Computed values

According to r2SCAN, an In atom (bonded to 5 O; 2.78 Å from the defect) at interstitial H (charge +1; as a hydroxyl; nearest metals Zn at 2.5 Å, In at 2.5 Å, In at 2.8 Å, In at 2.9 Å and Ga at 2.9 Å) in amorphous multicomponent oxide with In, Ga and Zn cations in a mole ratio of 3:1:2 (remark: such values missed their lab check, which had only other elements; a learned potential made the glass) has a C_Q (e²qQ/h) of ¹¹⁵In of 106 MHz and an electric field gradient asymmetry parameter of 0.48.
At the r2SCAN level, Ar_i migration in rhodium aluminide (RhAl) (Pm-3m) (rate-limiting transition state for 3D diffusion, Ar with 4 Al and 2 Rh neighbors) shows a q_Bader(Ar) of -0.48 e and an argon atomic volume V from Bader partitioning of 13.3 Å³.
According to r2SCAN, a Ga atom (bonded to 4 O at 1.84 to 1.88 Å) in amorphous In-Ga-Zn oxide (In:Ga:Zn = 4:1:1) (defect-free, quenched sample 7) (remark: such values missed their lab check; a learned potential made the glass) has a quadrupole interaction constant C_Q of the ⁷¹Ga nucleus of 12.3 MHz and an electric field gradient asymmetry parameter of 0.76.
At the r2SCAN level, BN (P63mc) (wurtzite structure, in tension along [2-1-10], other stresses relaxed) (remark: past the first instability in r2SCAN) shows a length of the most stretched B–N bond at 17.5% tensile strain of 1.750 Å, a length of the most stretched B–N bond at 20% tensile strain of 1.782 Å, a length of the most stretched B–N bond at 22.5% tensile strain of 1.816 Å, a length of the most stretched B–N bond at 25% tensile strain of 1.849 Å and a length of the most stretched B–N bond at 27.5% tensile strain of 1.884 Å.
According to r2SCAN, Y migration by the vacancy mechanism in NiAl (Pm-3m) (starting from Y on Ni's site and a vacancy of Ni, whose lowest pair has Y moved to Al's site) has a magnetic moment of Y at the transition state of 0 Bohr magnetons, a saddle-point relaxation volume of 23.5 Å³, a minimum Y-Ni distance at the transition state of 2.39 Å and a minimum Y-Al distance at the transition state of 2.81 Å.
According to r2SCAN+rVV10, the reaction Cr(CO)6 → Cr(CO)5* + CO (neutral ligand's displacement) on β-Si3N4(0001) with 6.0 NH2 and 6.0 NH per nm² (1.50 nm² cell) has a transition-state interatomic distance of the Cr–N bond made in the reaction of 3.05 Å, a transition-state interatomic distance of the Cr–C bond broken in the reaction of 2.81 Å and a νi(TS), lower bound of 133 cm^-1.
At the B3LYP-D4/C-PCM with no outer waters level, [VO(C6H4O2)(OH)2(H2O)]⁻(aq) (distorted octahedral, singlet, ligand bound by 2 phenolic O; ligand, in any protonation state: catecholate) shows a maximum harmonic vibrational wavenumber of 3846 cm^-1.
According to PBEsol (partly with r2SCAN force constants) + T-matrix and Boltzmann transport, a Mn-for-In substitution in indium gallium zinc oxide (ZnInGaO4) (R3m) (ordered cell, q = +1, 3 unpaired spins, no phonon-electron scattering, n_def = 1e20 cm⁻³, isotropic average) (remark: the same calculation in r2SCAN missed its lab check on dopants that give free carriers; leaves out scattering by the defect's spin or reorientation; the change in the bonds probably reaches beyond the atoms calculated; the real, disordered material conducts heat much less well) has a lattice thermal conductivity at 300 K with defect scattering from the mass difference only of 21.8 W m⁻¹ K⁻¹.